DFT results

r²SCAN run on wurtzite-structure Al₀.₇₅Sc₀.₂₅N containing 2.08 at.% magnesium and 2.08 at.% zirconium relative to total cations, stress-free, Al₃₄Sc₁₂ZrMgN₄₈ SQS supercell, one configuration finished: longitudinal sound velocity v33^D = 9.19 km s⁻¹
HSE run on alpha-quartz SiO₂, interstitial O paired with the H interstitial, spin magnetic moments of 0 and 1 μB in charge states +1 and 0, respectively, metastable in charge state 0 (remark: a lower electronic state was found; the carrier changes its orbital on the way; one vibration describes it poorly; such barriers missed their lab check, and real ones can be far lower) finished: Marcus barrier for electron capture in charge state +1 = 0.10 eV, classical activation energy for hole capture at charge 0, from the CC diagram = 0.16 eV, Marcus barrier for hole capture in charge state 0 = 0.21 eV